Computed values

Task: estimate the r²SCAN+rVV10 result for the reaction O-Zr(NMe2)3* → O-ZrH(NMe2)2* + MeN=CH2 (β-hydride elimination; following O-H* + Zr(NMe2)4 → O-Zr(NMe2)3* + HNMe2; the grafted Zr is bonded to one O and one OH of the surface) on low-cristobalite SiO2(101) with 4.9 single silanol groups per square nanometre (periodic surface cell, 1.63 nm²).
Answer: R(Zr-H) in the transition-state geometry, new bond 2.01 Å, transition-state interatomic distance of the C–H bond broken in the reaction 2.10 Å, transition-state interatomic distance of the Zr–N bond broken in the reaction 2.40 Å and lower bound on the imaginary mode frequency at the first-order saddle point 92 1/cm